Computed values

RPBE-D3//r2SCAN+rVV10 gives HNMe2 adsorbed on amorphous InGaZnO4 with 6.9 OH per nm² (not dissociated, surface concentration 0.86E14 cm-2) (remark: not checked against measurements; one small patch, and a learned potential made the glass; the surface is metastable, as it has a lower form) an adsorption energy (negative if bound) of -0.99 eV. HSE06 on r2SCAN geometries gives an O atom (bonded to 4 In at 2.16 to 2.28 Å) in amorphous In2O3 (non-defective cell, melt-quench realization 2) (remark: such values missed their lab check; a learned potential made the glass) a quadrupole coupling C_Q of ¹⁷O of -2.97 MHz. HSE06 gives the nitrogen–hydrogen complex (N_Se–H_i) in 2H-WSe2 (2H polytype, at the measured lattice, charge 0, C3v symmetry, local vibrational mode: the 3rd highest of 5) a harmonic wavenumber of 599 cm-1. r2SCAN-D4/SMD//B3LYP-D4 with no outer waters gives the aqueous conversion of [MoO2(C4H3O6)(OH)(H2O)]²⁻ (distorted octahedral, singlet, ligand bound by 1 alcohol O and 1 carboxyl O, protonated at alcohol O) to [MoO2(C4H3O6)(OH)]²⁻ (octahedral, singlet, ligand bound by 1 alcohol O, 1 alcohol OH and 1 carboxyl O, protonated at coordinated alcohol O) (balanced by liquid water; ligand, in any protonation state: L-tartrate) (remark: not checked against measurements) a standard Gibbs energy change at 25 °C of 4.9 kJ/mol. PBEsol + a Boltzmann size-effect model predicts that hexagonal SrPt3Al2 (P6/mmm) ((10-11) surface orientation, [-12-10] transport direction, no grain boundaries, purely diffuse surface scattering) (remark: not checked against measurements; its bulk resistivity comes from a calculation that missed its lab check; the lattice has imaginary phonons at 295 K in one or more functionals) has a thin-film resistivity at 295 K (5 nm thick) of 55.9 μΩ cm, a thin-film resistivity at 295 K (10 nm thick) of 42.7 μΩ cm and a thin-film resistivity at 295 K (20 nm thick) of 34.9 μΩ cm. r2SCAN+rVV10 predicts that an unsupported (001) nanosheet comprising 4 cationic layers of orthorhombic Pca21-HfO2 (polar axis along c, bare slab, optimized in-plane lattice constants, areas and face labels from the as-cut cell and its polarization) (remark: not checked against measurements; the film left that phase as it relaxed, and what it became depends on the search) has a mean bond length of O bound to 2 cations (at the polarization's positive face) of 1.97 Å, a mean Bader charge of O bound to 2 cations (at the polarization's positive face) of -1.23 e, a mean bond length of O bound to 4 cations (at the polarization's positive face) of 2.22 Å and a mean Bader charge of O bound to 4 cations (at the polarization's positive face) of -1.35 e. rev-vdW-DF2 with spin-orbit coupling gives AbC AcB-stacked antiparallel bilayer HfSe2 (biaxially strained by -2%, stacking written from the bottom layer up, anion sites capitalized) (remark: not checked against measurements; rough, as the gap is nearly or fully closed) a mean electrostatic potential at the upper layer's atoms minus the lower's of 4.6 mV. RPBE//rev-vdW-DF2 predicts that *CH3CNCH3 + *O → *CH3NCCH2 + *OH on Cu(111) (remark: not checked against measurements) has a reaction energy (each species adsorbed separately) of 0.47 eV. ωB97M-V/SMD//B3LYP-D4 with no outer waters gives the [AgI3]²⁻ dianion in the aqueous phase (trigonal planar, singlet) a HOMO energy of -7.831 eV, a LUMO energy (may be a diffuse state) of 0.737 eV, a continuum solvation energy of -634.8 kJ/mol and a dipole moment (about the center of mass) of 0.04 D. LAK on r2SCAN geometries predicts that an In atom (bonded to 6 O; to 5 O without the defect; 2.69 Å from the defect) at interstitial H (charge -1; as a hydroxyl; nearest metals In at 2.7 Å, In at 2.7 Å, In at 2.7 Å, In at 2.8 Å and In at 2.9 Å) in amorphous In-Ga oxide (In:Ga = 3:1) (remark: such values missed their lab check, which had only other elements; a learned potential made the glass; it may ionize in a larger cell; metals trap two of the electrons, and in HSE06 such forms are almost never as stable as charge +1) has a quadrupole coupling C_Q of ¹¹⁵In of 101 MHz. r2SCAN+rVV10//rev-vdW-DF2 gives the loss of one H atom from adsorbed AlH3 to the W(110) surface, leaving AlH2* and H* (remark: this method puts whole depositions too far uphill) a reaction energy (each species adsorbed separately) of -0.23 eV. RPBE//rev-vdW-DF2 gives the (201) face of cubic PdAl (P2_13) (outer planes as cut: Al/Al/Al/Al at depths of 0.0/0.3/0.7/1.0 Å) (remark: not checked against measurements) a surface energy (at mid-range chemical potentials) of 1.59 J/m2. ωB97M-V//ωB97X-D3(BJ) gives gaseous RuF3(OH) (name: trifluoro(hydroxo)ruthenium) (remark: a ground state's spin is unsure; spin-contaminated) a change in the cation's energy on relaxing from the neutral's geometry of -1.36 eV. r2SCAN-D4//ωB97X-D3(BJ) gives the gas-phase dissociation Hf(iPr)(OMe)3 → Hf(OMe)3 + iPr (remark: not checked against measurements) a bond dissociation energy at 0 K of 2.68 eV. rev-vdW-DF2 predicts that the band of the twist of CH2 bonded to C and Si (mixed with the rock of CH3 bonded to C; the lower in wavenumber of 2 such; one mode per cell) at the reacting site after the step O-H* + Si(nPr)Cl3 → O-Si(nPr)Cl2* + HCl on amorphous SiO2 surface with 4.1 OH groups per nm² (in-plane cell area of 1.5 nm²) (remark: not checked against measurements; one small patch, and a learned potential made the glass; the product may have lower forms) has an infrared intensity (per cell, field normal to the surface) of 7.9 km/mol. rev-vdW-DF2 predicts that the reaction NiCp(NO)* → Ni(Cp)* + NO* on Si-terminated NiSi2(111) has a Ni-N distance in the transition state (breaking bond) of 2.25 Å, a magnitude of the transition state's imaginary frequency (rigid slab) of 122 cm-1, a net Bader charge on the adsorbate in the transition state of -1.29 e and a zero-point correction to the forward barrier of -0.04 eV.